First-principles data

formula	case	theory	remark	result
amorphous InGaZnO<sub>4</sub> with 6.9 OH groups/nm²	surface In atom (bonded to 5 O, and to O of the adsorbate; 1.2 Å below the adsorbate-free surface's top heavy atom) beside the adsorbed product of the step O-ZrCl3* + H2O → O-ZrCl2(OH)* + HCl (earlier: ZrCl4 binds at O-H and loses Cl as HCl), coverage 0.86 per nm²	HSE06 ΔSCF on r²SCAN+rVV10 geometries	its lab check passed, but had no case like this; one small patch, and a learned potential made the glass; the surface is metastable, as it has a lower form; the product may have lower forms	indium 3d5/2 core-electron binding energy shift (ΔCEBE) from the same level in the substrate 0.21 eV
α-cristobalite SiO2(101) with 4.9 single silanols per nm²	C atom (in C7H9Ru; bonded to H, 2 C and Ru; one of 4 alike) of the adsorbed product of the step O-H* + Ru(EtCp)(dmpd) → O-Ru(EtCp)* + Hdmpd (dmpd = 2,4-dimethylpentadienyl), coverage 0.61 per nm²	PBEsol ΔSCF on r²SCAN+rVV10 geometries	not checked against measurements; the product may have lower forms	core-level C 1s binding-energy shift (relative to C bonded to H, 2 C and Ru in gaseous Ru(EtCp)(dmpd), 1.42, 1.43 and 2.20 Å from its heavy neighbours) 0.48 eV